Calculated properties

Q: What does HSE06 give for a Ge vacancy near the HfO₂/Ge(001) interface (1.8 Å into the Ge from interface 1, the upper (001) face of Ge against HfO2, at a site bonded to 4 Ge) (remark: one site in one model; one charge is only metastable; the defect moves or rebonds away from this site; includes a wider rearrangement of the stack; this method missed its lab check; includes rebonding)?
A: The vertical charge transition level above the Ge VBM (charge +4 → +3) is 0.89 eV, the energy gained by relaxing the defect in charge state +3 from the geometry of charge state +4 is 0.92 eV and the ΔQ (+4/+3) is 11.6 amu^½ Å.

Task: estimate the HSE06 result for interstitial H near the GeO₂/Ge(001) interface (0.3 Å into the amorphous GeO2 from interface 2, bonded to 1 O at charge +1, bonded to 1 Ge at charge -1) (remark: one site in one model; one charge is only metastable; its rebonding leaves an atom further out short of a bond; this method missed its lab check; includes rebonding).
Answer: vertical charge transition level above the Ge VBM (charge 0 → +1) 0.02 eV, energy gained by relaxing the defect in charge state +1 from the geometry of charge state 0 1.56 eV and ΔQ (+1/0) 18.3 amu^½ Å